Within r2SCAN+rVV10, ScS(100) (Fm-3m) on top of MgS(100) (Fm-3m) (remark: this method failed a lab check: work of separation) is found to have an ideal work of separation (W_sep) of 1.30 J m⁻².
Within HSE06+SOC, the junction between In0.25Ga0.75As0.125Sb0.875 and AlSb, strained to GaSb (001) is found to have a CBM of AlSb relative to In0.25Ga0.75As0.125Sb0.875 of 0.665 eV, a VBM of In0.25Ga0.75As0.125Sb0.875 relative to AlSb of 0.430 eV, a calculated bandgap of In0.25Ga0.75As0.125Sb0.875 of 0.361 eV and a calculated bandgap of AlSb of 1.46 eV.
ZnSe(110) (F-43m) on an AgAlTe2(101) (I-42d) substrate was studied in r2SCAN+rVV10 with HSE06 band edges, where its VBM of ZnSe relative to AgAlTe2 equals -0.628 eV and its CBM of ZnSe relative to AgAlTe2 equals -0.248 eV.
CdF2(110) (Fm-3m) with a ScNi2(110) (Fd-3m) overlayer was studied in r2SCAN+rVV10 with HSE06 band edges (remark: this method failed a lab check: a barrier's change between two metals on one substrate), where its n-type Schottky barrier height equals 0.120 eV and its p-type Schottky barrier height equals 5.10 eV.
Within r2SCAN meta-GGA, hafnium carbodiimide (space group Pbcn) is found to have a negative of the reaction energy with solid Cu of 0.00 eV per Cu atom and a mass of Cu taken up in step 1 relative to initial sample mass of 0.0 %.
K on Ge(110) was studied in r2SCAN meta-GGA, where its interface energy per unit area equals 0.168 J m⁻².
In2O3(110) (Ia-3) on a HfO2(110) (Fm-3m) substrate was studied in r2SCAN+rVV10 with HSE06 band edges, where its VBM of In2O3 relative to HfO2 equals -0.626 eV and its CBM of In2O3 relative to HfO2 equals -3.45 eV.
Within r2SCAN+rVV10 with HSE06 band edges, BN(100) (F-43m) with a HfRu(100) (Pm-3m) overlayer, lattice match 2 (remark: this method failed a lab check: a barrier's change between two metals on one substrate) is found to have an n-type Schottky barrier height of 2.87 eV and a p-type Schottky barrier height of 2.93 eV.
Within r2SCAN+rVV10 with HSE06 band edges, GaP(110) (F-43m) on an InPO4(112) (Cmcm) substrate, lattice match 2 is found to have a VBM of GaP relative to InPO4 of 2.67 eV and a CBM of GaP relative to InPO4 of 0.355 eV.
Cu(110) (Fm-3m) on top of LaYO3(001) (Pnma) was studied in r2SCAN+rVV10 (remark: this method failed a lab check: work of separation), where its ideal work of separation (W_sep) equals 1.67 J m⁻².
a MoTe2/MoxW1−xSe2 (x = 0.5) heterobilayer was studied in HSE06 with r2SCAN's spin-orbit shift, where its calculated bandgap of Mo0.5W0.5Se2 equals 1.76 eV and its calculated bandgap of MoTe2 equals 1.37 eV.
LaY2BiTa2O12 (space group P2/c) was studied in DFT (PBEsol), where its shear modulus equals 62 GPa and its Young's modulus equals 162 GPa.